Calculated properties

PET-OMat-S (machine-learned potential) gives GeSi2C2Sn in I-4m2 a volume per atom of 15.7 A^3/atom.
DFT (PBEsol) gives Cu3AsS3Se in Cm (ε_biax = -0.75% in the (010) plane) a volume per atom of 18.6 A^3/atom.
DFT (PBEsol) gives CrMn3Ni2 in Amm2 (+1.6% biaxial strain in the (001) plane) a volume per atom of 10.6 A^3/atom.
PET-OMat-S (machine-learned potential) predicts that Mn4P3 in C2/m has a volume per atom of 12.0 A^3/atom.
r2SCAN+D3(BJ) predicts that C8H7SbSe2 in P2_1 has a directionally averaged hole effective mass (harmonic mean) of 1.916 m_e.
DFT (r2SCAN) gives LaY2B6 in R-3m (ε_biax = +1% in the (0001) plane) an electronic density of states near the Fermi level (within about 0.2 eV) of 0.417 states/eV per atom, a strain energy of 1.035 meV atom⁻¹ and an average of the two in-plane principal stresses (tension taken as positive) of 1.461 GPa.
hybrid DFT (HSE06) gives FeZnPb2O6 in R3 ([0001] axis strained by +3%, remaining dimensions unchanged) a net magnetic moment μ of 0.40 Bohr magnetons per atom.
DFT (PBEsol) predicts that Ag2Cd2InGa in Pm (ε_biax = +1.2% in the (001) plane) has a volume per atom of 19.5 A^3/atom.
DD-r2SCANH gives Zr4N2O5 in I4cm (ε_biax = -1% in the (110) plane) a theoretical minimum direct band gap of 4.110 eV.
PBEsol+SOC predicts that EuHg in Pm-3m (atoms initially in the CsCl-type arrangement) has an electronic density of states near the Fermi level (within about 0.4 eV) of 2.676 states/eV per atom, a largest on-site spin moment of 6.527 Bohr magnetons and a maximum on-site orbital magnetic moment (absolute value) of 0.339 Bohr magnetons.
DFT (r2SCAN) predicts that Sn4Zn2S3Se3 in C2/m (at 1.5 GPa) has a volume per atom of 22.8 A^3/atom.
DFT (PBEsol) gives Pb3F4Br2 in P-3m1 a bulk modulus K of 18 GPa.
PET-MAD-S 1.6 (machine-learned potential) gives Nb4Pt5Pd in P4/mmm a GH of 97.50 GPa, a modulus of elasticity (Hill average) of 252.4 GPa, a C11 of 354.6 GPa, a C12 of 90.72 GPa, a C13 of 152.6 GPa and a C33 of 344.1 GPa.
DFT (PBEsol) gives NaFeH3 in P6_3/mmc (↑↑↓↓ spin order) (remark: doubtful) a largest on-site spin moment of 0.001 Bohr magnetons and a total energy with respect to the ferromagnetically initialised state of 79.76 meV per Fe atom.
HSE12s predicts that PdAl2 in Fm-3m (ε_biax = -0.5% in the (110) plane) has a volume per atom of 17.0 A^3/atom.
DFT (PBEsol) predicts that Pb3Au2Zn2P4 in P-3m1 (+2.4% [11-20]/[0001] shear strain) has a R(589 nm) of 56.20 %, an index of refraction at 589 nm of 4.348, an absorption index k at 589 nm of 3.332, an index of refraction at 193 nm of 1.029 and an absorption index k at 193 nm of 2.080.
DFT (PBEsol) gives AuSnSb in P-43m a bulk modulus K of 80 GPa.
DFT (r2SCAN) predicts that CoMgIn3 in Pm-3m has a lattice parameter along the a axis of 4.918 Å, a crystal density of 5.969 g/cm³ and a mean nearest-neighbor separation of 2.663 Å.
DFT (LDA) gives LuCo in Cmcm (remark: doubtful: it includes the strain energy of another functional's geometry) an E_form of -0.27 eV atom⁻¹.
DFT (r2SCAN) gives ZrMnO4 in P2_1/c (at 1.5 GPa) a lattice parameter along the a axis of 5.488 Å, a cell parameter along the b axis of 4.665 Å, a length of lattice vector c of 5.486 Å, a crystal density of 5.344 g/cm³, a mean nearest-neighbor separation of 1.919 Å and a shortest bond length from O to its first coordination sphere of 1.860 Å.
DFT (PBEsol) gives V5Al2C3 in R-3m (+4.5% shear strain between [1-100] and [11-20]) an electronic density of states near the Fermi level (within about 0.2 eV) of 0.507 states/eV per atom, a strain energy of 10.66 meV atom⁻¹ and a shear stress of 6.887 GPa.
DFT (PBEsol) gives Pb2Te5 in C2/m a theoretical Eg of 0.00 eV.
rev-vdW-DF2 gives Sr3PbH2 in Cmcm (remark: doubtful: it includes the strain energy of another functional's geometry) an E_form of -0.60 eV atom⁻¹.
DFT (PBEsol) predicts that Co4Pt5Cu in P4/mmm (ε_biax = +3% in the (001) plane) has a net magnetic moment μ of 0.96 Bohr magnetons per atom.